{"formula": "YAg2SnSe4", "sg": "P2/m", "xc": "DFT-r2SCAN", "formation energy [eV per atom]": -0.85}
{"formula": "La6FePd2", "sg": "P21/c", "xc": "DFT-r2SCAN", "bulk resistivity times mean free path along the axis where the product is largest [×10⁻¹⁶ Ω m²]": 35.5, "current spin polarisation P [%]": 9}